According to PBEsol, SrLa2P2Cl2 (Cc) (+1% biaxial strain in the (001) plane) has a strain-induced change in total energy of 0.779 meV/atom and an average in-plane normal stress (+ tensile, − compressive) of 0.550 GPa. According to PBE, HfRuMoN3 (I4mm, no. 107) has a DOS near E_F (about ±0.2 eV) of 0.726 states/eV per atom. At the LDA level, MoVS4 (P-6m2, no. 187) shows a magnetization M of 0.00 μB per atom. At the PBEsol level, LiCl (P63mc) shows a modulus of rigidity (Hill average) of 7.79 GPa, a Young's modulus (Voigt–Reuss–Hill average) of 21.25 GPa, an elastic tensor component C11 of 36.93 GPa, an elastic tensor component C12 of 22.18 GPa and an elastic tensor component C13 of 20.50 GPa. In the lab, LiCl (NaCl structure, Fm-3m) shows a Young's modulus of 47.97 GPa (polycrystal, 298 K, Voigt-Reuss-Hill average of single-crystal constants, from single-crystal elastic constants). In the lab, LiCl (rock salt, Fm-3m) shows a shear modulus of 19.23 GPa (295 K, Hill average of single-crystal constants, ultrasonic pulse).